Calculated properties

compound	case	method	remark	result
non-crystalline SiO2 with 2.1 O–Si(CH3)3 and 2.1 OH per nm²	recoil ejection of OH from the surface, COM kick to OH along the outward normal, E_recoil = 8.33 eV, 1 O-Si bond to slab, group's O at depth 4.09 Å from topmost atom, A_cell = 1.45 nm², T = 0 K, one run	r²SCAN molecular dynamics	may be off, as the trajectory didn't conserve energy well; a learned potential made the glass	OH height at 5.64 fs relative to its initial position 0.54 Å; OH height at 11.57 fs relative to its initial position 1.03 Å; OH height at 19 fs relative to its initial position 1.55 Å; OH height at 27.68 fs relative to its initial position 2.01 Å; OH height at 42.63 fs relative to its initial position 2.54 Å; OH height at 68.13 fs relative to its initial position 3.01 Å
diffusion of the interstitial O along the coincidence interface of C54 TiSi2(001) with Ru(0001)	matched at 1:3 surface cells, rotated by 29.9°, Ru strained by 2% and 1.4%, with a the shortest axis and c the longest	RPBE	the same calculation in r2SCAN missed its lab check; an idealized interface	migration barrier along [110] 0.53 eV; migration energy barrier for the in-plane direction perpendicular to [110] 0.53 eV; lowest activation energy for migration along the boundary minus that in the bulk 0.18 eV; migration barrier in the easiest direction minus the bulk's, plus the segregation energy -0.38 eV
amorphous phase of In-Ga-Zn-O with 2:3:1 cation stoichiometry	O atom (bonded to 1 In, 1 Ga and 2 Zn; 3.26 Å from the defect) at an O vacancy (charge 0; the missing O was bonded to 1 In, 1 Ga and 1 Zn; nearest metals In at 1.8 Å, Ga at 2.0 Å, Zn at 2.2 Å, In at 3.3 Å and In at 3.5 Å)	LAK on r²SCAN geometries	such values missed their lab check; a learned potential made the glass; includes a lasting rearrangement of the glass	¹⁷O quadrupole coupling constant (C_Q) -2.71 MHz
Si vacancy on the Si termination of C11b-phase WSi2(112)	surface atoms repositioned to the most stable arrangement identified in the cell of the ideal termination	PBEsol + transition-state theory with r²SCAN vibrations	the same calculation in r2SCAN missed its lab check on pure metals' adatoms; may depend on the cell's size; this form of the face wouldn't be stable in equilibrium	log10 of the surface-defect hopping diffusivity in cm²/s at 300 °C, transverse to [11-1] -4.6